Relaxed structures from a DFT study of Sn on Ga's site in GaAlSb2 (P-4m2)

They can include metastable forms and reference structures, such as a clean host or a free molecule. Learned potentials proposed many of the starting structures, and made any amorphous part.

A periodic cell (Al12Ga11Sb24Sn, charge +1), relaxed in r2SCAN+rVV10:
48
Lattice="-4.3383 -8.6766 -6.1288 4.3383 -8.6766 6.1288 -8.6766 4.3383 6.1288" pbc="T T T"
Al -6.551 -6.511 -3.035
Sb -2.177 -13.019 -1.522
Sb -6.501 -8.677 -1.515
Sb -2.167 -8.677 -1.513
Sb -6.492 -4.331 -1.527
Sb -2.171 -4.336 -1.524
Ga -4.333 -8.675 0.007
Ga -4.334 -4.351 0.004
Ga -8.626 -4.339 0.036
Sb -4.329 -10.846 1.512
Sb -0.012 -10.836 1.511
Sb -8.664 -6.52 1.519
Sb -4.338 -6.511 1.522
Sb -0.01 -6.519 1.513
Sb -8.667 -2.156 1.515
Sb -4.344 -2.186 1.518
Sb 0.002 -15.068 1.608
Sb 0.002 -2.289 1.607
Al -6.507 -10.802 3.031
Al -2.172 -10.843 3.065
Al -10.8 -6.503 3.093
Al -6.502 -6.5 3.066
Al -2.172 -6.505 3.062
Al -10.8 -2.176 3.092
Al -6.507 -2.17 3.066
Al -2.211 -2.167 3.095
Sb -6.373 -13.01 4.514
Sb 2.036 -8.677 4.507
Sb -6.507 -8.667 4.599
Sb -2.185 -8.674 4.591
Sb -6.506 -4.335 4.596
Sb -2.175 -4.346 4.603
Sb -6.5 -0.005 4.601
Ga -4.343 -8.673 6.12
Ga -8.677 -8.639 6.102
Ga -8.665 -4.337 6.12
Ga -4.344 -4.343 6.12
Ga -0.011 -4.329 6.122
Ga -8.673 -0.041 6.102
Ga -4.336 -0.002 6.125
Ga -0.051 -8.69 6.152
Sb -4.337 -6.508 7.636
Sb 0.001 -6.504 7.63
Sb -4.338 -2.175 7.633
Al -6.51 -6.547 9.156
Al -2.169 -6.544 9.165
Al -6.508 -2.129 9.156
Sn -4.339 -4.339 12.244

A periodic cell (Al12Ga11Sb24Sn, charge -1), relaxed in r2SCAN+rVV10:
48
Lattice="-4.3383 -8.6766 -6.1288 4.3383 -8.6766 6.1288 -8.6766 4.3383 6.1288" pbc="T T T"
Al -2.225 -6.439 -3.054
Al -2.215 -10.905 -3.045
Al -6.585 -6.502 -3.046
Sb -2.201 -8.671 -1.564
Sb -6.418 -4.316 -1.56
Sb -2.187 -13.06 -1.521
Sb -6.521 -8.678 -1.518
Sb -2.153 -4.294 -1.517
Ga -8.589 -4.314 -0.094
Ga -0.021 -12.949 -0.027
Ga -4.328 -8.675 -0.002
Ga -0.039 -8.665 -0.015
Ga -4.299 -4.336 0.014
Sn -11.701 -4.355 0.942
Sb -4.351 -10.842 1.5
Sb 0.006 -10.813 1.506
Sb -8.725 -6.494 1.479
Sb -4.365 -6.51 1.519
Sb -0.006 -6.529 1.53
Sb -8.733 -2.155 1.487
Sb -4.377 -2.145 1.49
Sb -0.082 -14.996 1.591
Sb -0.093 -2.387 1.632
Al -6.542 -10.789 2.995
Al -2.171 -10.826 3.031
Al -6.555 -6.49 3.038
Al -6.55 -2.159 3.022
Al 2.132 -10.738 3.135
Al 2.135 -6.626 3.144
Al -2.191 -6.511 3.056
Al -2.265 -2.19 3.107
Sb -6.375 -12.998 4.406
Sb -6.524 -8.658 4.577
Sb -2.147 -8.677 4.589
Sb -2.219 -4.361 4.627
Sb -6.543 -4.321 4.574
Sb -6.531 0.001 4.575
Sb 2.443 -8.689 4.765
Ga 0.122 -8.694 6.006
Ga -4.336 -8.666 6.102
Ga -0.023 -4.357 6.135
Ga -4.385 -4.35 6.141
Ga -8.682 -0.068 6.115
Ga -4.37 -0.007 6.117
Sb -0.03 -6.561 7.607
Sb -4.413 -6.522 7.646
Sb -4.409 -2.166 7.644
Al -2.202 -6.543 9.12

A periodic cell (Al12Ga11Sb24Sn, atomic moments summing to 0.4 μB), relaxed in r2SCAN+rVV10:
48
Lattice="-4.3383 -8.6766 -6.1288 4.3383 -8.6766 6.1288 -8.6766 4.3383 6.1288" pbc="T T T"
Al -2.153 -10.855 -3.034
Al -6.566 -6.483 -3.027
Al -2.155 -6.462 -3.038
Sb -2.138 -8.654 -1.555
Sb -2.179 -13.017 -1.509
Sb -6.497 -8.669 -1.53
Sb -6.487 -4.323 -1.504
Sb -2.164 -4.316 -1.495
Ga -4.353 -13.004 0.008
Ga -0.015 -12.96 -0.011
Ga -4.299 -8.665 -0.027
Sn -12.902 -4.333 0.045
Ga -8.63 -4.324 0.031
Ga -4.327 -4.343 0.022
Sb -4.325 -10.823 1.499
Sb -0.009 -10.825 1.508
Sb -8.691 -6.515 1.515
Sb -4.348 -6.515 1.518
Sb -0.006 -6.511 1.517
Sb -4.359 -2.171 1.516
Sb -8.697 -2.137 1.513
Sb -0.031 -14.996 1.635
Sb -0.034 -2.35 1.65
Al 2.158 -10.871 3.046
Al -6.503 -10.795 3.005
Al -2.17 -10.853 3.06
Al -6.518 -6.499 3.057
Al -2.178 -6.496 3.057
Al -6.526 -2.17 3.058
Al -2.235 -2.185 3.108
Sb -6.302 -13.009 4.422
Sb 2.113 -8.677 4.53
Sb -6.529 -8.669 4.591
Sb -2.177 -8.675 4.578
Sb -2.188 -4.35 4.62
Sb -6.493 -4.334 4.591
Sb -6.512 -0.004 4.594
Ga -4.349 -8.671 6.094
Ga -0.007 -8.688 6.116
Ga -8.65 -4.324 6.125
Ga -4.34 -4.348 6.148
Ga -8.671 -0.037 6.122
Ga -4.337 0.007 6.112
Sb -4.362 -6.532 7.638
Sb -0.003 -6.517 7.622
Sb -4.352 -2.156 7.632
Al -2.172 -6.552 9.139
Al -6.511 -2.139 9.177

A periodic cell (Al12Ga11Sb24Sn, charge -1), relaxed in r2SCAN+rVV10 with forces of up to 0.15 eV/Å left:
48
Lattice="-4.3383 -8.6766 -6.1288 4.3383 -8.6766 6.1288 -8.6766 4.3383 6.1288" pbc="T T T"
Al -2.202 -6.422 -3.069
Al -2.211 -10.867 -3.042
Al -6.582 -6.448 -3.033
Sb -2.128 -8.632 -1.606
Sb -2.192 -13.013 -1.499
Sb -6.501 -8.639 -1.534
Sb -6.419 -4.305 -1.482
Sb -2.139 -4.308 -1.487
Ga -4.272 -8.635 -0.068
Sn -12.509 -4.353 -0.119
Ga -0.038 -12.981 0.041
Ga -8.672 -8.65 -0.015
Ga -8.59 -4.316 0.03
Ga -4.284 -4.328 0.043
Ga -0.002 -4.365 0.06
Sb -4.333 -10.771 1.461
Sb -0.017 -10.818 1.531
Sb -8.728 -6.498 1.531
Sb -4.35 -6.511 1.518
Sb -0.008 -6.531 1.541
Sb -8.713 -2.135 1.523
Sb -4.351 -2.147 1.518
Sb -0.07 -15.078 1.597
Sb -0.072 -2.273 1.624
Al -6.523 -10.726 2.979
Al -2.201 -10.849 3.057
Al 2.167 -10.842 3.061
Al -6.537 -6.495 3.056
Al -2.19 -6.504 3.068
Al 2.165 -6.505 3.081
Al -2.232 -2.167 3.118
Al -6.53 -2.141 3.058
Sb -5.736 -12.988 3.978
Sb -6.549 -8.652 4.616
Sb -2.148 -8.685 4.573
Sb 2.286 -8.685 4.58
Sb -6.502 -4.321 4.584
Sb -2.197 -4.342 4.619
Sb -6.531 0.011 4.624
Ga -4.327 -8.688 6.077
Ga 0.09 -8.701 6.054
Ga -8.671 -4.332 6.113
Ga -4.347 -4.346 6.146
Ga -0.031 -4.331 6.16
Sb -0.001 -6.571 7.586
Sb -4.373 -6.542 7.618
Sb -4.374 -2.147 7.623
Al -2.184 -6.59 9.108

A periodic cell (Al12Ga11Sb24Sn, charge -1), relaxed in r2SCAN+rVV10:
48
Lattice="-4.3383 -8.6766 -6.1288 4.3383 -8.6766 6.1288 -8.6766 4.3383 6.1288" pbc="T T T"
Al -2.229 -10.876 -3.056
Al -2.23 -6.43 -3.085
Al -6.601 -6.472 -3.026
Sb -2.142 -8.642 -1.624
Sb -2.206 -13.015 -1.505
Sb -6.518 -8.67 -1.539
Sb -6.476 -4.325 -1.498
Sb -2.173 -4.326 -1.486
Ga -4.279 -8.669 -0.07
Ga -0.052 -12.952 0.013
Ga -4.326 -4.356 0.029
Ga -0.026 -4.412 0.028
Ga -8.654 -4.326 -0.03
Sn -12.548 -4.399 0.113
Sb -4.339 -10.806 1.474
Sb -0.008 -10.817 1.521
Sb -8.768 -6.512 1.481
Sb -4.383 -6.534 1.509
Sb -0.011 -6.541 1.544
Sb -8.761 -2.151 1.483
Sb -4.396 -2.177 1.506
Sb -0.107 -15.005 1.605
Sb -0.137 -2.427 1.698
Al -6.539 -10.734 2.94
Al -2.189 -10.865 3.048
Al -6.582 -6.491 3.026
Al -6.583 -2.175 3.031
Al 2.15 -10.843 3.094
Al -2.208 -6.501 3.052
Al 2.161 -6.52 3.1
Al -2.307 -2.217 3.139
Sb -6.115 -12.993 4.152
Sb -6.574 -8.653 4.579
Sb -2.136 -8.689 4.563
Sb 2.324 -8.691 4.63
Sb -2.234 -4.374 4.649
Sb -6.517 -4.337 4.578
Sb -6.571 -0.009 4.577
Ga -4.344 -8.701 6.038
Ga 0.093 -8.715 6.066
Ga -8.681 -4.332 6.114
Ga -4.38 0 6.076
Ga -4.377 -4.39 6.174
Ga -0.042 -4.344 6.151
Sb -4.416 -6.592 7.626
Sb -0.017 -6.564 7.596
Sb -4.408 -2.159 7.605
Al -2.199 -6.593 9.076

A periodic cell (Al12Ga11Sb24Sn, charge -1), relaxed in r2SCAN+rVV10:
48
Lattice="-4.3383 -8.6766 -6.1288 4.3383 -8.6766 6.1288 -8.6766 4.3383 6.1288" pbc="T T T"
Al -2.226 -10.881 -3.054
Al -2.233 -6.424 -3.076
Al -6.605 -6.448 -3.011
Sb -2.134 -8.641 -1.624
Sb -2.192 -13.017 -1.495
Sb -6.504 -8.649 -1.527
Sb -6.474 -4.301 -1.486
Sb -2.175 -4.325 -1.474
Ga -4.263 -8.647 -0.062
Ga -4.369 -13.005 0.034
Ga -0.035 -12.951 0.02
Ga -0.018 -4.423 0.032
Ga -8.651 -4.308 -0.016
Ga -4.327 -4.336 0.047
Sn -12.515 -4.401 0.169
Sb -4.325 -10.787 1.478
Sb 0.008 -10.812 1.531
Sb -8.755 -6.496 1.494
Sb -4.366 -6.518 1.522
Sb -4.389 -2.151 1.518
Sb -8.758 -2.132 1.496
Sb -0.11 -14.998 1.616
Sb 0.013 -6.551 1.552
Sb -0.14 -2.447 1.711
Al -6.52 -10.726 2.949
Al -6.566 -6.482 3.038
Al -6.576 -2.154 3.041
Al -2.176 -10.843 3.053
Al 2.16 -10.837 3.114
Al -2.184 -6.484 3.059
Al 2.181 -6.53 3.122
Al -2.305 -2.196 3.156
Sb -6.123 -12.981 4.178
Sb -2.111 -8.669 4.571
Sb -6.553 -8.644 4.589
Sb -6.5 -4.323 4.583
Sb -6.556 0.008 4.593
Sb 2.372 -8.693 4.662
Sb -2.222 -4.358 4.661
Ga -4.322 -8.68 6.052
Ga 0.123 -8.694 6.072
Ga -8.669 -4.336 6.11
Ga -4.362 0.016 6.092
Ga -4.366 -4.375 6.186
Sb -4.409 -6.575 7.64
Sb -0.013 -6.547 7.607
Sb -4.393 -2.145 7.619
Al -2.194 -6.575 9.091

A periodic cell (Al24Ga23Sb48Sn, atomic moments summing to 0.5 μB), relaxed in r2SCAN+rVV10:
96
Lattice="8.6766 0 -12.2576 4.3383 13.0149 -6.1288 8.6766 4.3383 12.2576" pbc="T T T"
Sb 10.846 8.663 -13.765
Sb 10.847 13.016 -13.772
Sb 15.178 13.019 -13.772
Ga 8.673 13.009 -12.253
Ga 13.017 8.675 -12.249
Ga 13.014 13.015 -12.249
Sb 8.679 6.531 -10.716
Sb 13.016 6.511 -10.726
Sb 8.694 10.847 -10.735
Sb 13.019 10.85 -10.728
Sb 17.348 15.181 -10.737
Sb 8.681 2.316 -10.626
Al 10.888 2.183 -9.156
Al 10.849 6.51 -9.187
Al 10.85 10.846 -9.19
Al 15.192 10.845 -9.193
Al 15.191 15.18 -9.189
Sb 15.189 8.681 -7.652
Sb 6.667 13.025 -7.744
Sb 10.878 13.021 -7.652
Sb 6.512 4.353 -7.642
Sb 10.857 4.356 -7.629
Sb 6.517 8.673 -7.648
Sb 10.845 8.684 -7.649
Sb 15.198 13.015 -7.649
Ga 8.681 4.343 -6.121
Ga 13.026 4.343 -6.113
Ga 8.685 8.674 -6.129
Ga 13.019 8.679 -6.136
Sn 4.356 13.008 -6.119
Ga 8.744 13.021 -6.106
Ga 13.037 13.013 -6.127
Ga 17.359 13.009 -6.131
Sb 4.359 2.175 -4.609
Sb 8.684 2.177 -4.6
Sb 4.342 6.489 -4.592
Sb 8.68 6.517 -4.597
Sb 13.011 6.527 -4.602
Sb 8.687 10.846 -4.603
Sb 17.35 10.85 -4.604
Sb 13.018 10.85 -4.605
Sb 13.02 15.189 -4.602
Sb 17.349 15.181 -4.605
Sb 4.342 10.703 -4.489
Al 6.514 2.172 -3.061
Al 6.511 6.51 -3.059
Al 10.851 6.513 -3.059
Al 15.183 6.549 -3.094
Al 10.858 10.844 -3.061
Al 15.179 10.847 -3.068
Al 15.179 15.182 -3.061
Al 6.551 10.834 -3.024
Al 19.484 15.169 -3.028
Sb 15.044 4.347 -1.608
Sb 2.174 4.348 -1.523
Sb 6.505 4.343 -1.522
Sb 10.823 4.342 -1.526
Sb 6.517 8.669 -1.499
Sb 10.842 8.681 -1.515
Sb 15.181 8.686 -1.515
Sb 10.846 13.019 -1.525
Sb 15.182 13.015 -1.522
Ga 4.343 4.348 -0.005
Ga 8.667 4.336 0.006
Ga 12.96 4.339 0.021
Ga 8.683 8.666 0.019
Ga 13.01 8.685 -0.002
Ga 17.355 8.727 -0.016
Ga 8.68 13.007 -0.004
Ga 13.015 13.012 -0.008
Ga 17.352 13.013 0
Sb 4.351 2.187 1.526
Sb 8.68 6.504 1.54
Sb 13.009 6.521 1.524
Sb 8.679 10.85 1.529
Sb 13.014 10.855 1.525
Sb 13.019 15.19 1.519
Al 10.841 15.146 3.036
Al 15.201 15.147 3.034
Al 6.52 2.172 3.068
Al 6.512 6.508 3.068
Al 10.843 6.503 3.07
Al 15.148 6.514 3.095
Al 10.845 10.843 3.06
Al 15.184 10.841 3.06
Sb 6.508 4.344 4.611
Sb 10.852 4.339 4.606
Sb 10.846 8.68 4.603
Sb 10.849 13.011 4.612
Ga 8.682 4.335 6.116
Ga 8.68 8.681 6.121
Ga 13.017 8.669 6.123
Ga 13.021 12.956 6.115
Sb 8.683 6.508 7.643
Al 10.864 6.547 9.156
Al 10.845 10.848 9.186

A periodic cell (Al24Ga23Sb48Sn, charge +1), relaxed in r2SCAN+rVV10:
96
Lattice="8.6766 0 -12.2576 4.3383 13.0149 -6.1288 8.6766 4.3383 12.2576" pbc="T T T"
Sb 10.846 8.665 -13.771
Sb 10.846 13.015 -13.769
Sb 15.182 13.012 -13.77
Ga 13.019 8.674 -12.252
Ga 13.014 13.011 -12.244
Sb 8.679 6.524 -10.729
Sb 13.017 6.506 -10.731
Sb 8.686 10.844 -10.74
Sb 13.019 10.84 -10.732
Sb 17.341 15.178 -10.747
Sb 8.676 2.297 -10.648
Al 10.889 2.171 -9.162
Al 10.85 6.51 -9.192
Al 10.849 10.846 -9.193
Al 15.188 10.843 -9.192
Al 15.183 15.179 -9.191
Sb 6.516 8.665 -7.652
Sb 10.847 8.68 -7.656
Sb 15.187 8.676 -7.653
Sb 6.64 13.016 -7.738
Sb 10.867 13.016 -7.654
Sb 15.19 13.012 -7.654
Sb 6.508 4.348 -7.643
Sb 10.853 4.348 -7.643
Ga 8.681 4.338 -6.124
Ga 13.026 4.34 -6.128
Ga 8.685 8.671 -6.13
Ga 13.018 8.683 -6.139
Ga 8.734 13.019 -6.097
Ga 13.029 13.013 -6.125
Ga 17.35 13.005 -6.129
Sb 4.35 2.168 -4.613
Sb 8.678 2.169 -4.606
Sb 4.34 6.487 -4.6
Sb 8.675 6.508 -4.604
Sb 13.006 6.515 -4.617
Sb 8.691 10.837 -4.605
Sb 13.016 10.844 -4.611
Sb 17.351 10.842 -4.606
Sb 13.016 15.18 -4.606
Sb 17.341 15.17 -4.603
Sb 4.336 10.714 -4.52
Al 6.511 2.171 -3.063
Al 6.51 6.506 -3.062
Al 10.844 6.51 -3.064
Al 15.18 6.548 -3.098
Al 10.858 10.842 -3.059
Al 15.181 10.851 -3.07
Al 19.518 10.851 -3.071
Al 10.857 15.183 -3.057
Al 15.177 15.181 -3.058
Al 6.55 10.84 -3.034
Al 19.479 15.179 -3.032
Sb 15.048 4.336 -1.611
Sb 2.173 4.349 -1.524
Sb 6.507 4.337 -1.524
Sb 10.822 4.337 -1.53
Sb 6.515 8.667 -1.512
Sb 10.844 8.673 -1.522
Sb 15.174 8.685 -1.525
Sb 10.848 13.012 -1.525
Sb 15.186 13.012 -1.523
Ga 4.344 4.347 -0.003
Ga 8.666 4.335 0.008
Ga 12.954 4.332 0.029
Sn 17.352 4.34 -0.002
Ga 8.683 8.669 0.01
Ga 13.008 8.68 0.001
Ga 17.349 8.729 -0.029
Ga 8.684 13.006 -0.003
Ga 13.017 13.007 -0.007
Ga 17.352 13.018 -0.003
Ga 17.347 17.351 0.003
Sb 4.353 2.183 1.525
Sb 8.676 6.502 1.527
Sb 13.001 6.511 1.522
Sb 8.675 10.842 1.52
Sb 13.011 10.846 1.522
Sb 13.014 15.18 1.51
Al 10.84 15.139 3.03
Al 15.185 15.142 3.034
Al 6.509 6.509 3.066
Al 10.838 6.505 3.07
Al 15.139 6.51 3.095
Al 10.843 10.836 3.058
Al 15.18 10.841 3.057
Sb 6.511 4.34 4.603
Sb 10.85 4.336 4.605
Sb 10.847 8.675 4.604
Sb 10.838 13.001 4.603
Ga 8.68 4.335 6.119
Ga 8.679 8.681 6.122
Ga 13.013 8.67 6.125
Ga 13.013 12.958 6.099
Sb 8.677 6.505 7.637
Al 10.848 6.549 9.16

A periodic cell (Al12Ga11Sb24Sn, charge +1), relaxed in HSE06:
48
Lattice="-4.3383 -8.6766 -6.1288 4.3383 -8.6766 6.1288 -8.6766 4.3383 6.1288" pbc="T T T"
Al -6.544 -6.51 -3.037
Sb -2.178 -13.019 -1.527
Sb -6.503 -8.677 -1.523
Sb -2.168 -8.676 -1.522
Sb -6.496 -4.332 -1.531
Sb -2.171 -4.334 -1.526
Ga -4.334 -8.673 0.005
Ga -8.631 -4.337 0.034
Ga -4.336 -4.349 0.006
Sb -4.328 -10.844 1.515
Sb -0.011 -10.838 1.515
Sb -8.665 -6.516 1.524
Sb -4.336 -6.51 1.524
Sb -0.008 -6.517 1.517
Sb -8.669 -2.159 1.522
Sb -4.34 -2.179 1.521
Sb 0.005 -15.08 1.601
Sb 0.003 -2.277 1.601
Al -6.504 -10.806 3.031
Al -2.171 -10.844 3.065
Al -10.803 -6.503 3.091
Al -6.5 -6.503 3.065
Al -2.172 -6.505 3.062
Al -10.802 -2.172 3.092
Al -6.504 -2.171 3.065
Al -2.206 -2.169 3.093
Sb -6.388 -13.011 4.518
Sb 2.051 -8.681 4.511
Sb -6.508 -8.672 4.594
Sb -2.187 -8.675 4.588
Sb -6.509 -4.337 4.592
Sb -2.177 -4.346 4.599
Sb -6.499 -0.004 4.595
Ga -4.345 -8.675 6.124
Ga -0.05 -8.686 6.148
Ga -8.679 -8.64 6.103
Ga -8.669 -4.338 6.123
Ga -4.346 -4.341 6.121
Ga -0.013 -4.331 6.126
Ga -8.672 -0.038 6.103
Ga -4.337 -0.001 6.129
Sb -4.337 -6.507 7.641
Sb 0.004 -6.507 7.637
Sb -4.337 -2.174 7.64
Al -6.509 -6.547 9.156
Al -2.168 -6.542 9.164
Al -6.508 -2.133 9.159
Sn -4.341 -4.34 12.248

A periodic cell (Al12Ga11Sb24Sn, net moment 1 μB), relaxed in HSE06:
48
Lattice="-4.3383 -8.6766 -6.1288 4.3383 -8.6766 6.1288 -8.6766 4.3383 6.1288" pbc="T T T"
Al -2.15 -10.855 -3.033
Al -6.564 -6.482 -3.026
Al -2.155 -6.462 -3.041
Sb -2.137 -8.653 -1.561
Sb -2.182 -13.019 -1.516
Sb -6.5 -8.671 -1.537
Sb -6.485 -4.322 -1.51
Sb -2.168 -4.318 -1.502
Ga -4.353 -13.006 0.012
Ga -0.017 -12.957 -0.012
Ga -4.301 -8.662 -0.03
Sn -12.903 -4.335 0.049
Ga -8.632 -4.321 0.029
Ga -4.327 -4.345 0.027
Sb -4.326 -10.82 1.502
Sb -0.006 -10.827 1.517
Sb -8.692 -6.512 1.519
Sb -4.345 -6.517 1.526
Sb -0.007 -6.508 1.521
Sb -4.359 -2.168 1.519
Sb -8.694 -2.139 1.522
Sb -0.032 -14.993 1.638
Sb -0.032 -2.353 1.658
Al -6.5 -10.794 3.006
Al -2.171 -10.853 3.058
Al -6.518 -6.5 3.055
Al -2.175 -6.496 3.058
Al -6.524 -2.17 3.059
Al -2.235 -2.186 3.105
Sb -6.305 -13.011 4.416
Sb 2.115 -8.676 4.524
Sb -6.528 -8.668 4.585
Sb -2.181 -8.677 4.572
Sb -6.496 -4.336 4.584
Sb -2.187 -4.349 4.614
Sb -6.511 -0.002 4.588
Ga -4.349 -8.673 6.098
Ga -0.009 -8.685 6.114
Ga -8.651 -4.325 6.13
Ga -4.342 -4.345 6.146
Ga -8.673 -0.035 6.12
Ga -4.338 0.004 6.115
Sb -4.362 -6.529 7.642
Sb 0 -6.519 7.631
Sb -4.349 -2.158 7.64
Al -2.172 -6.552 9.137
Al -6.517 -6.532 9.176
Al -6.511 -2.14 9.174

A periodic cell (Al12Ga11Sb24Sn, charge -1), relaxed in HSE06:
48
Lattice="-4.3383 -8.6766 -6.1288 4.3383 -8.6766 6.1288 -8.6766 4.3383 6.1288" pbc="T T T"
Al -6.583 -6.502 -3.054
Al -2.216 -10.909 -3.044
Al -2.224 -6.439 -3.049
Sb -2.207 -8.676 -1.572
Sb -6.421 -4.323 -1.562
Sb -2.187 -13.074 -1.532
Sb -6.517 -8.677 -1.529
Sb -2.148 -4.278 -1.532
Ga -8.595 -4.313 -0.094
Ga -0.031 -12.956 -0.029
Ga -4.331 -8.674 0
Ga -0.041 -8.664 -0.018
Ga -4.293 -4.323 0.009
Sn -11.709 -4.352 0.934
Sb -4.346 -10.847 1.507
Sb 0.006 -10.816 1.501
Sb -8.729 -6.486 1.486
Sb -4.367 -6.499 1.52
Sb -0.003 -6.527 1.531
Sb -8.74 -2.157 1.491
Sb -4.375 -2.136 1.496
Sb -0.076 -15.005 1.594
Sb -0.087 -2.38 1.629
Al -6.542 -10.792 2.995
Al -2.164 -10.828 3.036
Al -6.556 -6.494 3.04
Al -6.553 -2.161 3.023
Al 2.123 -10.719 3.137
Al 2.13 -6.642 3.148
Al -2.189 -6.512 3.055
Al -2.257 -2.192 3.102
Sb -6.384 -12.996 4.412
Sb -6.532 -8.664 4.578
Sb -2.152 -8.677 4.592
Sb -2.218 -4.362 4.623
Sb -6.538 -4.324 4.575
Sb -6.528 0 4.575
Sb 2.46 -8.688 4.774
Ga 0.128 -8.693 5.994
Ga -4.343 -8.664 6.104
Ga -4.383 -4.353 6.149
Ga -0.019 -4.359 6.133
Ga -8.686 -0.065 6.111
Ga -4.363 -0.001 6.12
Sb -0.03 -6.566 7.604
Sb -4.414 -6.525 7.663
Sb -4.414 -2.163 7.651
Al -2.196 -6.54 9.124

A periodic cell (Al12Ga11Sb24Sn, charge +1), relaxed in DD-RSH-CAM:
48
Lattice="-4.3383 -8.6766 -6.1288 4.3383 -8.6766 6.1288 -8.6766 4.3383 6.1288" pbc="T T T"
Al -6.544 -6.511 -3.038
Sb -2.179 -13.018 -1.533
Sb -6.502 -8.677 -1.528
Sb -2.168 -8.676 -1.527
Sb -6.496 -4.333 -1.538
Sb -2.172 -4.335 -1.532
Ga -4.334 -8.673 0.005
Ga -8.633 -4.337 0.034
Ga -4.337 -4.35 0.006
Sb -4.328 -10.845 1.522
Sb -0.011 -10.84 1.521
Sb -8.666 -6.517 1.529
Sb -4.336 -6.511 1.531
Sb -0.008 -6.515 1.523
Sb -8.669 -2.159 1.527
Sb -4.34 -2.18 1.526
Sb 0.004 -15.086 1.604
Sb 0.002 -2.272 1.605
Al -6.506 -10.807 3.033
Al -2.171 -10.844 3.065
Al -10.803 -6.502 3.09
Al -6.501 -6.503 3.065
Al -2.171 -6.505 3.062
Al -10.803 -2.173 3.09
Al -6.505 -2.17 3.065
Al -2.206 -2.167 3.091
Sb -6.392 -13.011 4.515
Sb 2.056 -8.68 4.508
Sb -6.508 -8.672 4.588
Sb -2.185 -8.675 4.582
Sb -6.509 -4.337 4.585
Sb -2.176 -4.345 4.592
Sb -6.498 -0.003 4.589
Ga -4.344 -8.674 6.124
Ga -0.047 -8.686 6.148
Ga -8.679 -8.643 6.102
Ga -8.668 -4.338 6.124
Ga -4.346 -4.341 6.119
Ga -0.013 -4.331 6.126
Ga -8.672 -0.036 6.102
Ga -4.336 -0.003 6.129
Sb -4.337 -6.506 7.647
Sb 0.004 -6.506 7.644
Sb -4.337 -2.176 7.646
Al -6.508 -6.546 9.157
Al -2.169 -6.541 9.165
Al -6.507 -2.133 9.16
Sn -4.34 -4.34 12.248

A periodic cell (Al12Ga11Sb24Sn, net moment 1 μB), relaxed in DD-RSH-CAM:
48
Lattice="-4.3383 -8.6766 -6.1288 4.3383 -8.6766 6.1288 -8.6766 4.3383 6.1288" pbc="T T T"
Al -2.154 -10.856 -3.037
Al -6.561 -6.483 -3.029
Al -2.155 -6.468 -3.039
Sb -2.146 -8.66 -1.563
Sb -2.18 -13.017 -1.521
Sb -6.502 -8.669 -1.542
Sb -6.493 -4.322 -1.516
Sb -2.165 -4.318 -1.512
Ga -0.016 -12.967 -0.011
Ga -4.307 -8.66 -0.026
Sn -12.905 -4.342 0.043
Ga -8.643 -4.322 0.022
Ga -4.329 -4.342 0.019
Sb -4.322 -10.82 1.505
Sb -0.005 -10.828 1.521
Sb -8.691 -6.509 1.523
Sb -4.343 -6.51 1.529
Sb -0.003 -6.511 1.526
Sb -4.355 -2.169 1.526
Sb -8.696 -2.143 1.526
Sb -0.029 -15.009 1.64
Sb -0.035 -2.341 1.658
Al -6.498 -10.793 3.003
Al -2.17 -10.849 3.06
Al -6.517 -6.501 3.056
Al -2.173 -6.496 3.059
Al -6.523 -2.166 3.059
Al -2.231 -2.183 3.106
Sb -6.319 -13.003 4.411
Sb 2.126 -8.676 4.53
Sb -6.527 -8.67 4.581
Sb -2.173 -8.675 4.572
Sb -6.499 -4.335 4.58
Sb -2.193 -4.348 4.611
Sb -6.511 0.001 4.585
Ga -4.346 -8.673 6.099
Ga -0.001 -8.686 6.116
Ga -8.657 -4.328 6.127
Ga -4.347 -4.349 6.148
Ga -0.018 -4.328 6.138
Ga -8.674 -0.032 6.122
Ga -4.338 0.004 6.117
Sb 0.001 -6.519 7.633
Sb -4.35 -2.16 7.645
Sb -4.356 -6.529 7.652
Al -2.167 -6.547 9.141
Al -6.514 -6.527 9.178
Al -6.509 -2.143 9.179

A periodic cell (Al12Ga11Sb24Sn, charge -1), relaxed in DD-RSH-CAM:
48
Lattice="-4.3383 -8.6766 -6.1288 4.3383 -8.6766 6.1288 -8.6766 4.3383 6.1288" pbc="T T T"
Al -6.588 -6.505 -3.054
Al -2.23 -6.436 -3.052
Al -2.22 -10.911 -3.046
Sb -2.206 -8.676 -1.584
Sb -6.419 -4.322 -1.569
Sb -2.19 -13.08 -1.541
Sb -6.515 -8.677 -1.533
Sb -2.148 -4.272 -1.541
Ga -8.599 -4.312 -0.099
Ga -0.032 -12.96 -0.033
Ga -4.328 -8.675 0
Ga -0.042 -8.663 -0.018
Ga -4.291 -4.323 0.011
Sn -11.707 -4.354 0.932
Sb -4.348 -10.848 1.514
Sb 0.01 -10.819 1.507
Sb -8.734 -6.483 1.49
Sb -4.369 -6.5 1.527
Sb 0.001 -6.523 1.539
Sb -8.744 -2.16 1.497
Sb -4.378 -2.13 1.497
Sb -0.085 -15.015 1.592
Sb -0.095 -2.374 1.631
Al -6.547 -10.791 2.993
Al -2.163 -10.827 3.034
Al -6.559 -6.493 3.04
Al -6.554 -2.161 3.022
Al 2.122 -10.705 3.148
Al -2.188 -6.512 3.055
Al -2.264 -2.189 3.102
Al 2.13 -6.656 3.159
Sb -6.396 -12.996 4.404
Sb -6.53 -8.664 4.572
Sb -2.146 -8.677 4.59
Sb -2.217 -4.362 4.617
Sb -6.537 -4.324 4.57
Sb -6.525 0.001 4.567
Sb 2.509 -8.688 4.798
Ga 0.147 -8.693 5.983
Ga -4.341 -8.664 6.106
Ga -0.018 -4.361 6.134
Ga -8.684 -0.061 6.107
Ga -4.362 -0.001 6.122
Ga -4.382 -4.354 6.151
Sb -0.033 -6.572 7.607
Sb -4.422 -6.526 7.671
Sb -4.422 -2.164 7.659
Al -2.201 -6.54 9.121
